Calculated properties

crystal	system	theory	remark	result
Ge-Ge + H complex at a regular bond near the GeO2/Ge(001) interface	located in Ge, interface 1 at a distance of 1.1 Å	TASK	one site in one model; shallow levels aren't counted; the passivant doesn't stay bonded at the defect; the defect moves or rebonds away from this site; includes a wider rearrangement of the stack	stable charge across the gap of Ge -1 e
Si(100)-(2×1), with one H on each dimer atom	gain peak (mostly the antisymmetric N-C stretch of CH2 bonded to C and N; the lower in wavenumber of 2 such) in the infrared difference spectrum (after less before, reacting groups only, field normal to the surface, 20 cm-1 line width) of the step Si-H* + Hf(NEt2)4 → Si-Hf(NEt2)3* + HNEt2, 1.2 nm² cell	r2SCAN+rVV10	not checked against measurements; the product may have lower forms	infrared intensity gained (per cell, as that of one line of the same height) 12 km/mol
amorphous GeS2	one triplet O2 molecule, at one cell's lowest site, centred 2.77 Å from the nearest atom of the undisturbed glass, closest contact O to S 3.29 Å	r2SCAN+rVV10	not checked against measurements; a learned potential made the glass; the search can miss sites where the gas takes an electron or reacts	solution energy (from the free gas, negative if bound) -0.27 eV; zero-point correction to the solution energy 0.02 eV
outward diffusion of Si at the Cu(100) surface	1.7 Si atoms/nm², from its most stable site 2.15 to 4.3 Å deep to that on the surface	BEEF-vdW on rescaled rev-vdW-DF2 geometries	not checked against measurements; metastable, as a structure with a displaced host atom lies over 1 eV lower; a whole plane shifted sideways, so it may depend on the slab's size; the saddle leads to a state with a displaced host atom; not the effective barrier, as the route passes a lower minimum that would trap the atom	energy of the saddle point relative to the starting site (without zero-point energy) 0.05 eV